We ran HSE06 ΔSCF on r2SCAN+rVV10 geometries on a surface In atom (bonded to 5 O; 4.2 Å below the adsorbate-free surface's top heavy atom) beside reacted SiCl4 (split into Cl3Si (on O) and Cl (on Ga)) on amorphous InGaZnO4 surface with OH at an areal density of 6.9 nm⁻² (coverage 0.86 × 10¹⁴ cm⁻²) (remark: its lab check passed, but had no case like this; one small patch, and a learned potential made the glass; the surface is metastable, as it has a lower form; other products may be lower) and found that its core-level In 3d5/2 binding-energy shift (relative to the substrate's own line) is 0.22 eV.

When the reaction O(surface) + F2(g) → 2 F(surface) + 1/2 O2(g) on structurally rearranged fluorine-bearing amorphous Al2O3 with 5.4 oxygen atoms per square nanometer each replaced by 2 F (lateral cell area of 1.11 nm²) is calculated with HSE06//r2SCAN+rVV10 (remark: not checked against measurements; a rebuilt layer, which a real surface needn't reach; one patch of a glass that a learned potential made), the mean reaction energy (from zero up to this coverage) is -4.49 eV.

When cyclo[CCH(O)CHCHCH](ads) + O(ads) → cyclo[CCCH(O)CHCH](ads) + OH(ads) on Ru(10-15) is calculated with optB88-vdW//rev-vdW-DF2 (remark: not checked against measurements), the reaction energy (each species adsorbed separately) is 0.30 eV.

We ran r2SCAN-D4/SMD//B3LYP-D4 with 12 explicit outer waters on the reaction of aqueous [ScCl(H2O)7]2+ with Cl- to form [ScCl2(H2O)5]+ and 2 H2O (remark: the same calculation in ωB97M-V/SMD missed its lab check; the method's mean absolute error on like measurements is 1.9 log units) and found that its log10 of the binding constant at 25 °C is 1.5.

We ran r2SCAN on hydrogen interstitial (H_i) in amorphous In-Ga oxide with In:Ga = 3:1 (Fermi level at the conduction band edge, relative to ½H2) (remark: a learned potential made the glass; not checked against measurements) and found that its standard deviation over samples of the formation energy at the most stable site (charge +1) is 0.17 eV and its standard deviation over samples of the formation energy at the most stable site (charge -1, counting only the hydride at -1) is 0.13 eV.

When a freestanding (010)-oriented Hf0.5Zr0.5O2 thin film 6 cation layers thick, cut from the ferroelectric orthorhombic Pca2_1 phase (P ∥ c, alt. Hf/Zr planes, O swapped for 2 F on both sides, 2× per side per 27 Å²) is calculated with r2SCAN+rVV10 (remark: not checked against measurements; it may have no barrier to the lower form; only metastable), the surface energy (mean of both faces, relative to the crystal and free HF and H2O at 0 K) is -1.08 J/m², the energy relative to the bulk monoclinic (P21/c) phase and free HF and H2O at 0 K is -259.0 meV per cation, the energy change from the bare film (per O replaced by 2 F, taking up HF and giving off H2O, negative if favorable) is -2.718 eV, the energy above the lowest structure found for this film is 65 meV per cation, the magnitude of the difference between its faces' vacuum levels is 0.01 eV and the change in ionisation energy from the bare film (from the bulk band edge, mean of both faces) is 0.04 eV.

We ran transition-state theory on rev-vdW-DF2//r2SCAN+rVV10 on the reaction AcOH → C2H3O2* + H* (by C-H scission; AcOH = acetic acid) on clean C54-TiSi2(001) surface (1.57 nm² supercell, gas pressure 10 Pa) (remark: this method missed its lab check on sticking probabilities; includes a rearrangement of the surface; the slab has a lower form; with estimated vibrations) and found that its log10 of the rate constant of the reaction from the adsorbed state in s⁻¹ (250 °C) is -1.3.

We ran r2SCAN on P on Se's site next to interstitial H in 2H-WSe2 (space group P63/mmc) (2H polytype, at the measured lattice, charge 0, C3v symmetry, local vibrational mode: the 3rd highest of 4) and found that its harmonic wavenumber is 412 cm-1 and its harmonic wavenumber (D in place of the defect's H) is 407 cm-1.

When a F interstitial (F_i) in diamond cubic elemental silicon (space group Fd-3m, #227) (q = +1, point group C2) is calculated with PBEsol at r2SCAN's lattice, the mean distance from F to 2 Si neighbours (for the defect's F, 64-site cell, one k-point) is 1.772 Å.

We ran r2SCAN on the (-111) twin boundary of monoclinic HfO2 and found that its shortest Hf-Hf distance is 3.26 Å, its shortest Hf-O distance is 1.99 Å and its shortest O-O distance is 2.40 Å.

When a vacancy–H defect pair (V_O–H_i) in disilicon dinitride oxide (space group Cmc21, #36) (charge -2, spin 1/2, about C1 symmetry, nucleus: N with 3 Si at 1.70 to 1.83 Å, 3.46 Å from the atom with the most spin) is calculated with r2SCAN on HSE06 geometries, the quadrupole coupling eQVzz/h of ¹⁴N is -2.03 MHz and the net spin on the atom (in its Voronoi cell) is 0.055 electrons.

We ran scalar-relativistic r2SCAN on an isolated system of one neutral iron atom and one neutral antimony atom (lowest state found, E(AB) − E(A) − E(B)) (remark: not checked against measurements) and found that its interaction energy (0.3 Å apart) is 8351.3 eV, its interaction energy (0.35 Å apart) is 5638.5 eV, its interaction energy (0.4 Å apart) is 3941.6 eV, its interaction energy (0.45 Å apart) is 2847.7 eV, its interaction energy (0.5 Å apart) is 2062.7 eV and its interaction energy (0.6 Å apart) is 1098.5 eV.

We ran r2SCAN on HSE06 geometries on an Al–As defect pair (Al_Si–As_Si) in low quartz (silicon(IV) oxide) (charge -1, spin 1/2, about C1 symmetry, nucleus: As with 4 O at 1.69 to 1.85 Å, part of the defect and with the most spin) (remark: this charge is never the stable one) and found that its quadrupole coupling eQVzz/h of ⁷⁵As is -115 MHz and its net spin on the atom (in its Voronoi cell) is 0.398 electrons.

When Rh_Sc in Al3Sc(111) (Al/Sc-terminated, site depth 2.6 Å) is calculated with rev-vdW-DF2 (remark: this method missed its lab check on pure metals), the substitution energy (Rh taken from solid Rh, Sc returned to solid Sc) is 0.45 eV and the segregation energy (from the like site 4.9 Å deep, negative if this site is favored) is -0.58 eV.

When dissociation of adsorbed (CH3)3CN into CH3C(CH2)(CH3)N* and H* on Si-terminated t-MoSi2(112) (tetragonal) is calculated with RPBE//rev-vdW-DF2, the activation barrier from the adsorbed reactant is 1.85 eV.

We ran transition-state theory on r2SCAN-D4//PBE0-D3(BJ) with Lindemann falloff on the gas-phase reaction Al(CH2CHCH2)(CH3)2 → Al(CH3) + CH3CH2CHCH2 (remark: the same calculation in ωB97M-V missed its lab check on main-group rates) and found that its log10 of the rate constant in s⁻¹ (300 °C, in 100 Pa of N2) is -9.9.

We ran PBEsol ΔSCF on r2SCAN+rVV10 geometries on a surface N atom (bonded to 2 H and Si, and to Sn of the adsorbate; donating 2 H bonds to N; 0.9 Å below the adsorbate-free surface's top heavy atom) beside intact adsorbed Sn(NMe2)4 on amorphous Si3N4 bearing 4.3 NH2 groups and 4.3 NH groups per square nanometer (coverage 0.86 × 10¹⁴ cm⁻²) (remark: its lab check passed, but had no case like this; one small patch, and a learned potential made the glass; the surface is metastable, as it has a lower form; partly dissociated, with a bond stretched by over 18%; a bond of the surface opens) and found that its core-level N 1s binding energy (from the vacuum level of the adsorbate-free surface, calibrated to one measured line) is 402.81 eV and its core-level N 1s binding-energy shift (relative to the substrate's own line) is 1.65 eV.

When a surface O atom (bonded to H and 3 Zn; level with the adsorbate-free surface's top heavy atom) beside the adsorbed product of the step OH* + EtSH → SEt* + H2O on hydroxylated w-ZnO(0001) with a bridging OH coverage of 5.6 nm⁻² (coverage 0.92 × 10¹⁴ cm⁻²) is calculated with HSE06 ΔSCF on r2SCAN+rVV10 geometries (remark: its lab check passed, but had no case like this; the slab has an unscreened polarization field; the slab's own field lowers the top's lines by roughly 0.2 eV against the substrate's; the product may have lower forms), the core-level O 1s binding energy (from the vacuum level of the adsorbate-free surface, calibrated to one measured line) is 534.41 eV and the core-level O 1s binding-energy shift (relative to the substrate's own line) is 1.29 eV.

We ran r2SCAN on PBEsol geometries on PtAl in the amorphous state (structure obtained by quenching the liquid) (remark: a learned potential made the glass) and found that its density of states at the Fermi level is 0.28 states/(eV atom) and its energy above the P213 crystal is 0.224 eV/atom.

When the reaction 1/2 O2(g) → O(surface) on Si0.5Ge0.5(100)-(2×1), with one H on each dimer atom, after adsorbing 19.6 O per nm² (1.23 nm² cell) is calculated with HSE06//r2SCAN+rVV10 (remark: r2SCAN+rVV10 missed its lab check on metals; a rebuilt layer, which a real surface needn't reach; one random arrangement of the alloy), the mean reaction energy (from zero up to this coverage) is -3.58 eV and the mean reaction energy (from 13.1 per nm² up to this coverage) is -3.35 eV.

We ran harmonic transition-state theory on rev-vdW-DF2 on the reaction AlH(CH3CH(CH3)O)* → Al(CH3CH(CH3)O)* + H* on Al-terminated γ-TiAl(110) (remark: this method missed its lab check on barriers) and found that its log10 of the forward rate constant in s⁻¹ (200 °C) is 8.3, its log10 of the forward rate constant in s⁻¹ (300 °C) is 9.1, its log10 of the forward rate constant in s⁻¹ (400 °C) is 9.7 and its log10 of the backward rate constant in s⁻¹ (300 °C, per site at unit coverages) is 8.4.

When SiHF adsorbed on Mo(110) is calculated with optB88-vdW//rev-vdW-DF2 (remark: the same calculation in rev-vdW-DF2 missed its lab check), the formation energy (against HF(g), SiH4(g) and H2(g)) is -2.85 eV.

When one C-for-Al substitution 5.4 Å deep in Al3Ti(110) with Al termination (off-site relaxation of C) is calculated with rev-vdW-DF2, the height of C above the clean surface's top atoms is -5.32 Å, the displacement of C from the lattice site is 2.34 Å, the distance from C to the nearest Al is 1.97 Å, the distance from C to the nearest Ti is 2.00 Å, the Bader charge of C is -2.51 e and the largest displacement of a host atom is 0.19 Å.

When an O atom (neighbours Ga at 1.86 Å (which has 4 O), Ga at 1.88 Å (4 O), Zn at 1.97 Å (4 O); H at 2.27 Å; 2.27 Å from the defect) at interstitial H (charge 0; as H on metal; nearest metals Zn at 1.8 Å, Zn at 2.3 Å, Ga at 2.5 Å, Ga at 2.9 Å and Ga at 3.1 Å) in amorphous Ga-Zn oxide (Ga:Zn = 5:1) is calculated with LAK on r2SCAN geometries (remark: a learned potential made the glass; this form is never the stable one in HSE06), the isotropic ¹⁷O hyperfine coupling is -52.3 MHz, the principal ¹⁷O hyperfine value (smallest in size) is -32.8 MHz, the principal ¹⁷O hyperfine value (middle in size) is -33.1 MHz and the principal ¹⁷O hyperfine value (largest in size) is -90.9 MHz.

When La on Zr's site in monoclinic ZrO2 (space group P21/c) (charge +2, spin 3/2, about C1 symmetry, nucleus: O with 3 Zr at 2.14 to 2.20 Å, 1 La at 2.38 Å and 1 O at 2.39 Å, 2.39 Å from the atom with the most spin) is calculated with PBEsol on HSE06 geometries (remark: a lower, rearranged state exists), the isotropic ¹⁷O hyperfine coupling a is -1.37 MHz, the axial ¹⁷O hyperfine coupling b (A∥ = a + 2b) is -3.98 MHz and the net spin on the atom (in its Voronoi cell) is 0.077 electrons.

When a Zn atom (bonded to 4 O; 2.85 Å from the defect) at an O vacancy (charge +2; the missing O was bonded to 2 In and 2 Zn; nearest metals In at 2.0 Å, Zn at 2.4 Å, In at 2.7 Å, Zn at 2.8 Å and In at 3.4 Å) in In-Ga-Zn oxide (amorphous, 4:1:1 metal atomic ratio) is calculated with LAK on r2SCAN geometries (remark: such values missed their lab check; a learned potential made the glass; includes a lasting rearrangement of the glass), the quadrupole coupling C_Q of ⁶⁷Zn is -29.9 MHz.

When a surface Cu atom (bonded to 8 Cu, and to 2 C of the adsorbate; 0.1 Å above the adsorbate-free surface's top heavy atom; one of 2 alike) beside intact adsorbed pyridine on pristine Cu(100) (coverage 0.99 × 10¹⁴ cm⁻²) is calculated with PBEsol ΔSCF on r2SCAN+rVV10 geometries (remark: its lab check passed, but had no case like this), the core-level Cu 2p3/2 binding energy (from the Fermi level, calibrated to one measured line) is 932.84 eV and the core-level Cu 2p3/2 binding-energy shift (relative to the substrate's own line) is 0.02 eV.

We ran B2GP-PLYP-D3(BJ)//ωB97X-D3(BJ) on the gas-phase dissociative ionization e⁻ + La(SH)2 → La(SH)⁺ + SH + 2 e⁻ (remark: not checked against measurements) and found that its thermochemical threshold energy at 0 K is 9.52 eV.

We ran B3LYP-D4/C-PCM on the aqueous cleavage of the Si-O bond of Si(OH)3-OSiF3 (a cluster model of SiO2) by HF with H3O⁺ (3 further explicit waters, etchant at 1 mol/L, its parts already together, associative path) (remark: this method missed its lab check) and found that its Gibbs energy rise at 25 °C (between the two points that set ωB97M-V's barrier) is 47.1 kJ/mol.

When a peroxide defect formed by hole self-trapping (charge state +2) in amorphous In-Ga-Zn-O (In:Ga:Zn = 5:1:6) (on atoms within a few Å of an O site at the top of the valence band, originally bonded to Ga at 1.88 Å, Zn at 2.00 Å, In at 2.15 Å, Zn at 2.17 Å) is calculated with HISS (remark: a learned potential made the glass; not checked against measurements, and a related check on crystals missed; one site in one model; includes a lasting rearrangement of the glass), the transition level below conduction band (+2/0) is 1.83 eV and the transition level above valence band (+2/0) is 1.20 eV.

When Si–Si bond scission in Si(SiH3)F2-SiH3 (Si cluster model) by aqueous HF in the presence of HCl (explicit solvation by 3 extra waters, 1 molar etchant in preassociated form, associative channel) is calculated with ωB97M-V/C-PCM//B3LYP-D4 (remark: this method missed its lab check), the Gibbs energy of the reactant complex relative to the separated reactants (25 °C) is 29.2 kJ/mol, the Gibbs energy of the first transition state relative to the separated reactants (Si-F forms and H transfer, 25 °C) is 54.0 kJ/mol, the Gibbs energy of the intermediate relative to the separated reactants (adduct, 25 °C) is 56.0 kJ/mol, the Gibbs energy of the second transition state relative to the separated reactants (Si-Si breaks and H transfer, 25 °C) is 129.6 kJ/mol and the Gibbs energy of the product complex relative to the separated reactants (25 °C) is -98.9 kJ/mol.

When tetragonal-phase MoSi2(110) / TiN(111) (N-terminated) coincidence interface containing interstitial H (A = 0.71 nm² per solute, coincidence lattice of 4:9 surface meshes, azimuthal rotation 0.1°, TiN strained by 0.9% and 0.6%) is calculated with PBEsol (remark: not checked against measurements; an idealized interface, with no sites tried inside the TiN), the segregation energy from an interstitial site in bulk MoSi2 (negative if bound) (most stable site) is -1.37 eV.